Computed values

Formula; System; Method; Remark; log10 of the relative uptake rate on Co(0001) versus SiO2 at 150 °C; log10 of the relative uptake rate on Co(0001) versus SiO2 at 250 °C; log10 of the relative uptake rate on Co(0001) versus SiO2 at 350 °C
clean Co(0001) compared with amorphous SiO2 with an OH density of 4.1 nm⁻²; initial uptake of HfI4 with no inhibitor, at 10 Pa precursor; transition-state theory on rev-vdW-DF2//r²SCAN+rVV10 (no better than guessing on published processes); "this method missed its lab check on sticking probabilities; first steps on ideal surfaces, not a film's selectivity; one patch of a glass that a learned potential made; the reference surface relaxed to a lower form; the slab has a lower form; this approach missed its lab check on selectivity; uptake on Co(0001) may be too high"; 0.0; 0.0; 0.2